Computed values

Na3Sr3AsSb2 [P-62m, hexagonal], at a pressure of 4.5 GPa; GGA-PBEsol; average volume per atom: 27 A^3/atom
AlSe [Pnnm]; evGW0@PBEsol; calculated direct band gap: 2.555 eV
TiRu6P4 [P-6m2, hexagonal]; HSE06; N(E) within ~0.4 eV of EF: 0.271 states/eV per atom
Ga5AlPBi5 [P3m1, trigonal]; GGA-PBEsol; average volume per atom: 30 A^3/atom
RbKNaAs [P6_3mc, hexagonal]; LDA; lowest Γ-point phonon frequency excluding acoustic modes (imaginary reported as negative): 47.13 cm⁻¹
Sc2InYN4 [C2/m]; GGA-PBEsol; lowest Γ-point phonon frequency excluding acoustic modes (imaginary reported as negative): 117.1 cm⁻¹
SrMn2NAs [Cmcm], on the lattice of CaMn2NAs; HSE06 (remark: doubtful: it relaxed to a cell whose proportions differ from the given one's by over 8%); maximum site-projected spin moment: 3.745 μ_B
W3Rh5 [Amm2]; r²SCAN; average volume per atom: 14 A^3/atom
HfTi4S4Se6 [P3m1, trigonal], -3.6% uniaxial deformation along [1-100], cell otherwise fixed; r²SCAN+D3(BJ); N(E) within ~0.4 eV of EF: 0.272 states/eV per atom; elastic strain energy: 12.02 meV atom⁻¹; uniaxial stress σ (positive in tension): -5.066 GPa
Ca2HfZrSbP3 [Pm, monoclinic]; GGA-PBEsol; N(E) within ~0.4 eV of EF: 0.223 states/eV per atom; Voigt–Reuss–Hill shear modulus: 46.59 GPa; modulus of elasticity (Hill average): 116.7 GPa; maximum phonon frequency at Γ (simulation cell): 319.1 cm⁻¹; alloy formation enthalpy from the P2/m parent compounds Ca2HfZrSb4 and Ca2HfZrP4: 40.43 meV atom⁻¹; polycrystalline Poisson's ratio ν (Hill average): 0.252
Rb2LaBiS4 [P2/m]; r²SCAN; average volume per atom: 30 A^3/atom
MgScPtAu [F-43m, cubic], same cell size and shape as MgScPtCu; r²SCAN+rVV10; N(E) within ~0.2 eV of EF: 0.410 states/eV per atom; avg. Fermi velocity vF: 9.389 10⁵ m/s